DFT results

1. KBaSb in No. 129: mBJ computed band gap Eg 1.7 eV
2. Mg4Hg2Te5S in No. 1: DD-RSH-CAM computed band gap Eg 2.1 eV